- FeNi2 intermetallic (I4/mmm, No. 139), (1 1 0) face, 3.6 Å thick film: DFT (PBE) workfunction 4.7 eV